DFT results

Compound, Functional, Remark, E_seg relative to the same defect in bulk MoSi2 (negative = bound) [eV]
diffusion of the interstitial O along the (114)[1-10] symmetric tilt grain boundary in C11b MoSi2, GGA-PBEsol, not checked against measurements, -2.48